Computed values

[DFT-PBE] ordered LiBr0.5Cl0.5 (space group No. 123): bulk modulus = 29 GPa
[DFT-PBE] scheelite-type sodium perrhenate, N on the O site (N_O), 6.25% N: total magnetic moment per cell = 1 μ_B, largest single-site spin moment (m_max) = 0.467 μ_B
[DFT-PBEsol] ZrWTe8 (space group P422), (110) surface, 13.7 Å film: average nearest-neighbor distance = 2.803 Å, height difference between the highest and lowest nuclei in the film = 13.22 Å, shortest nearest-neighbor distance = 2.717 Å
[DFT-r2SCAN] ordered In0.5Al0.5N (110) (space group No. 122), 9.9 Å film (remark: doubtful: it includes the strain energy of another functional's geometry): surface energy σ = 2.04 J m⁻²
[DFT-PBE] Sn3GeSi2 (space group P3m1), neutral Ge vacancy, 24-atom cell, from the pure elements (remark: doubtful): defect formation enthalpy ΔHf = 1.61 eV
[DFT (LDA)] MoP4 (molybdenum tetraphosphide) (space group No. 15) (remark: doubtful: it includes the strain energy of another functional's geometry): ΔHf = -0.42 eV atom⁻¹
[DFT-r2SCAN] LuLa (space group P-6m2): ΔHf = 0.09 eV atom⁻¹
[DFT (LDA)] CoFe7 (space group No. 229): near-Fermi-level density of states (DOS, window half-width ≈ 0.4 eV) = 0.925 states/eV per atom, spin polarization ratio near the Fermi energy = 9.58 %, largest single-site spin moment (m_max) = 2.331 μ_B